First-principles data

| compound | space group | theory | result |
|---|---|---|---|
| magnesium selenate (MgSeO4) | I-4 | PET-OMAD-S (machine-learned potential) | shear modulus (VRH average) 8.99 GPa; Young's modulus E in the Hill approximation 21.84 GPa; E − E(Cmcm) 60.58 meV per atom; VRH Poisson's ratio 0.214; isotropic aggregate V_P 3.162 km/s; transverse sound velocity v_t of the polycrystalline aggregate 1.906 km/s |
| Ge3Sn3S2Se4 | P-3m1 | PET-OMAD-S (machine-learned potential) | shear modulus (VRH average) 29.23 GPa; Young's modulus E in the Hill approximation 75.13 GPa; elastic tensor component C11 90.75 GPa; elastic tensor component C12 30.30 GPa; elastic tensor component C13 49.63 GPa; elastic tensor component C33 86.77 GPa |
| scandium indium nitride Sc4In3N7 | R3m | PET-OMat-S+D3(BJ) (machine-learned potential) | shear modulus (VRH average) 118.7 GPa; Young's modulus E in the Hill approximation 294.5 GPa; elastic tensor component C11 371.5 GPa; elastic tensor component C12 107.7 GPa; elastic tensor component C13 96.95 GPa; elastic tensor component C33 356.0 GPa |
| TaW2Mo5 | I4/mmm | PET-OMAD-S (machine-learned potential) | shear modulus (VRH average) 97.50 GPa; Young's modulus E in the Hill approximation 259.9 GPa; elastic tensor component C11 383.1 GPa; elastic tensor component C12 216.2 GPa; elastic tensor component C13 177.2 GPa; elastic tensor component C33 421.4 GPa |
| tantalum niobium silicide TaNb2Si2 | P4/mbm | PET-MAD-S 1.6 (machine-learned potential) | shear modulus (VRH average) 104.8 GPa; Young's modulus E in the Hill approximation 261.6 GPa; elastic tensor component C11 330.9 GPa; elastic tensor component C12 112.8 GPa; elastic tensor component C13 96.48 GPa; elastic tensor component C33 287.7 GPa |
| RuNi4Al5 intermetallic | P4/mmm | MACE-MPA-0 (machine-learned potential) | shear modulus (VRH average) 82.55 GPa; Young's modulus E in the Hill approximation 213.7 GPa; elastic tensor component C11 242.4 GPa; elastic tensor component C12 142.1 GPa; elastic tensor component C13 133.5 GPa; elastic tensor component C33 254.5 GPa |
| PbMgCd2TeSSe2 | P1 | PBEsol | shear modulus (VRH average) 10.69 GPa; Young's modulus E in the Hill approximation 28.68 GPa; ω_max(Γ) of the simulation cell 317.7 cm⁻¹; alloy formation enthalpy from the Cm parent compounds PbCd3TeSSe2 and PbMg3TeSSe2 1.102 meV per atom; VRH Poisson's ratio 0.342; isotropic aggregate V_P 2.839 km/s |
| BiSbSTeSe | Cm | rVV10 | shear modulus (VRH average) 18.82 GPa; Young's modulus E in the Hill approximation 47.46 GPa; ω_max(Γ) of the simulation cell 216.3 cm⁻¹; alloy formation enthalpy from the Cm parent compounds BiSbSTe2 and BiSbSSe2 -8.179 meV per atom; VRH Poisson's ratio 0.261 |